DFT results

Formula	Case	Method	Remark	Film-center-to-bulk ratio of out-of-plane polarization [%]
ferroelectric Pca2_1 Hf0.5Zr0.5O2(001) film sandwiched between Mo(110) electrodes under short-circuit conditions	8 cation planes thick, ordered alloy, bcc Mo strained to the oxide's in-plane lattice, abrupt single-domain model, P relative to fluorite (cubic), top Mo electrode with its interface plane replaced by Nb, P toward the top interface	r2SCAN+rVV10	not checked against measurements	93
a shorted capacitor of wurtzite Al0.67Sc0.33N (0001) between Ti-ended TiN(111) electrodes	8 cation planes thick, ordered alloy with zigzag chains of the rarer cation, rock-salt TiN strained to fit the film, abrupt single-domain model, with Ru in place of the metal of the electrode's first plane at its top interface, polarized toward the top interface	r2SCAN+rVV10	not checked against measurements; the electrode is strained by up to 5.6%	105
a shorted capacitor of polar (Pca21) ZrO2 (001) between Ti-ended TiN(111) electrodes	8 cation planes thick, rock-salt TiN strained to fit the film, abrupt single-domain model, polarization counted from cubic fluorite, with 1/2 H added for each outermost cation at its top interface, polarized away from the top interface	r2SCAN+rVV10	not checked against measurements; a band edge is near the Fermi level in r2SCAN+rVV10, so carriers may spill into the film	89